Calculated properties

Q: What does RS-DDH give for Ca3GeO5 (space group P-43m)?
A: The computed direct gap E_g,dir is 5.105 eV.

Q: What does DFT-r2SCAN give for TiLi2Sr2Se5 (space group C2/m)?
A: The E_f is -1.72 eV per atom.

Task: estimate the DFT-PBEsol result for Ni6AgAuZn4 (space group I4/mmm).
Answer: DOS near E_F (about ±0.4 eV) 0.566 states/eV per atom, VRH shear modulus G 58.35 GPa, Hill Young's modulus E_H 157.6 GPa, C11 272.5 GPa, C12 90.22 GPa and C13 166.7 GPa

Q: What does DFT-PBEsol give for BaPbTiNbO6 (space group I4/mmm) (at 1.5 GPa)?
A: The computed energy band gap is 0.00 eV.

Q: What does DFT-HSE06 give for PdYMg (space group P-62m)?
A: The DOS near E_F (about ±0.2 eV) is 0.577 states/eV per atom.

Task: estimate the DFT-PBEsol result for Mo5CrTa6 (space group Immm) (under biaxial strain of +3% in the (010) plane).
Answer: atomic volume 16.6 Å³/atom

Q: What does DFT-PBEsol give for Mn7Ir (space group Fm-3m) (uniaxial [001] strain of -0.5%) (remark: doubtful)?
A: The net magnetic moment μ is 0.00 μB per atom.

Q: What does DD-r²SCANH give for MoV2O8 (space group Cmm2) (uniaxial [100] strain of -1.5%)?
A: The computed energy band gap is 2.37 eV.

Task: estimate the GW (G₀W₀@r²SCAN) result for SnAg2CaSe4 (space group I-42m).
Answer: computed energy band gap 1.64 eV

Task: estimate the MACE-MPA-0 (machine-learned potential) result for ordered Cd0.25Zn0.75Se0.5Te0.5 (space group R3m).
Answer: K_0 46 GPa

Q: What does DFT-HSE06 give for Cu2Ni3Ag (space group P-3m1) (at the lattice parameters of CoNi3Cu2) (remark: doubtful: the cell isn't fully relaxed)?
A: The net magnetic moment μ is 0.43 μB per atom.

Q: What does ωB97X give for TlYbSe2 (space group P63/mmc)?
A: The atomic volume is 29.3 Å³/atom.